Computed values

[DFT (PBEsol)] Ni: magnetic moment per atom = 0.60 μ_B/atom [measured: saturation moment per atom 0.6 μB (bulk)]
[DFT-LDA] monoclinic vanadium platinum telluride (VPtTe4) (space group #10), ε_[001] = -1.5%, uniaxial: magnetic moment per atom = 0.26 μ_B/atom
[DFT (PBE)] tetragonal Ni-Co-Pd compound Ni2CoPd (space group #123): magnetic moment per atom = 0.82 μ_B/atom
[DFT (PBEsol)] orthorhombic ordered FeSn0.25Ge1.75 (space group #38), (100) in-plane biaxial strain of +2%: magnetic moment per atom = 0.41 μ_B/atom
[r2SCAN meta-GGA] VO2 (space group Fm-3m), at 6 GPa: magnetic moment per atom = 0.33 μ_B/atom
[DFT (PBE)] rhombohedral silver manganese oxide (AgMnO2) (space group #166): magnetic moment per atom = 0.59 μ_B/atom
[PBE+U] BaCoPO5 (space group C2): magnetic moment per atom = 0.17 μ_B/atom
[rSCAN] alpha-NaVO2 (remark: not the ground state): magnetic moment per atom = 0.50 μ_B/atom
[DFT (PBE)] rhombohedral Co-Sn compound Co3Sn2 (space group #166): magnetic moment per atom = 0.28 μ_B/atom
[PBEsol+D3(BJ)] β-Cu2P2O7 (space group C2/m): magnetic moment per atom = 0.16 μ_B/atom
[WC] cubic Ru-Fe-Sn compound Ru2FeSn (space group #225), (001) in-plane biaxial strain of +2.4%: magnetic moment per atom = 1.04 μ_B/atom [measured: unstrained Ru2FeSn (Heusler, Fm-3m): saturation moment per atom 0.825 μB (77 K, in a field of 7 kOe)]
[PBE0] CdMn3Se4 (space group P3m1), +1.6% biaxial strain in the (0001) plane: magnetic moment per atom = 1.88 μ_B/atom
[LAK] SrPbRu2O6 (space group P4/mmm): magnetic moment per atom = 0.42 μ_B/atom
[DFT-LDA] Mn2Fe3Ni7 (space group Fmmm), +0.5% biaxial strain in the (001) plane: magnetic moment per atom = 1.38 μ_B/atom
[r2SCAN meta-GGA] tetragonal sodium manganese vanadium fluoride (NaMnVF6) (space group #102), (001) in-plane biaxial strain of -0.5%: magnetic moment per atom = 0.78 μ_B/atom
[DFT (PBE)] tetragonal Mn-Fe-Sn compound Mn3Fe3Sn2 (space group #99): magnetic moment per atom = 1.69 μ_B/atom
[DFT (PBE)] Na5MnO4 (space group Pmn21), spins ferromagnetic: magnetic moment per atom = 0.40 μ_B/atom
[HSE06 hybrid DFT] Ni2NBr (space group P-6m2): magnetic moment per atom = 1.00 μ_B/atom
[DFT-LDA] monoclinic Fe-Pt-Ni compound Fe2PtNi (space group #10), ε_[010] = -1.5%, uniaxial: magnetic moment per atom = 1.54 μ_B/atom
[MS2] tetragonal Fe-Co-Pt compound Fe5Co3Pt2 (space group #123), (001) in-plane biaxial strain of -3%: magnetic moment per atom = 2.00 μ_B/atom
[DFT (PBEsol)] Mn2AlC2 (space group Cmmm): magnetic moment per atom = 0.14 μ_B/atom
[PBE+U] Co2Ta2VO8 (space group C2/c): magnetic moment per atom = 0.00 μ_B/atom
[DFT (PBEsol)] VMn3O8 (space group Pmmm), +1.5% biaxial strain in the (010) plane (remark: doubtful): magnetic moment per atom = 0.31 μ_B/atom
[LDA+U] FeOCl (space group P2/c): magnetic moment per atom = 0.00 μ_B/atom